Computed values

W$_4$CoRhAl$_6$ (No. 164) by r²SCAN => cell volume per atom 13.9 Å³/atom
carbon disulphide (No. 62), at 0.5 GPa by HSE06+D3 => theoretical band gap 3.94 eV
C$_{10}$H$_{24}$P$_2$O$_4$ (No. 12), +2% uniaxial strain along [001], other dimensions held by r2SCAN+D3(BJ) => electron effective mass m* 1.96 mₑ
ordered Zr$_{0.5}$Ti$_{2.5}$C$_2$ (No. 156) by PBEsol => cell volume per atom 12.6 Å³/atom
Rb$_2$AlGaS$_4$ (No. 5) by TASK (remark: doubtful: the cell may not be fully relaxed) => electron effective mass m* 2.22 mₑ
Fe$_2$PtB$_2$ (No. 127) by PBEsol => bulk modulus B$_0$ 262 GPa
pyrite-type GeN2 (Pa-3), -0.5% biaxial strain in the (001) plane by PET-OMAD-S (machine-learned potential) => total energy per atom referenced to zero strain 0.781 meV atom⁻¹, mean in-plane stress (negative in compression) -2.891 GPa
NaCaInF6 (P3) by PBEsol => electron effective mass m* 0.56 mₑ